First-principles data

We ran PBE on hexagonal Zn2Co12Sb3P4 in #174 and found that its heat of formation is -0.24 eV atom⁻¹.
When orthorhombic ordered Ti0.5Hf0.5Si in #47 is calculated with PBEsol, the heat of formation is -0.56 eV atom⁻¹.
When triclinic Mn7Sr2F18 in #2 is calculated with PBE+U, the heat of formation is -3.21 eV atom⁻¹.
We ran r2SCAN on rhombohedral ordered Ta0.75Nb0.25Co2 in #160 (spins ferromagnetic) (remark: doubtful: it includes the strain energy of another functional's geometry) and found that its heat of formation is -0.11 eV atom⁻¹.
We ran LDA on tetragonal Ru2CaGe2 in #139 and found that its heat of formation is -0.52 eV atom⁻¹.
We ran PBEsol on beta-quartz silicon(IV) oxide (remark: doubtful: it includes the strain energy of another functional's geometry) and found that its heat of formation is -2.86 eV atom⁻¹. As measured, SiO2 (α-quartz) has a formation enthalpy of -910.7 kJ/mol (298 K, assessed for consistency with phase equilibria).
When monoclinic Mo3W4 in #12 is calculated with PBE (remark: doubtful: it includes the strain energy of another functional's geometry), the heat of formation is 0.01 eV atom⁻¹.
We ran LDA on monoclinic ordered Hf0.25Ti0.75Si in #6 and found that its heat of formation is -0.88 eV atom⁻¹.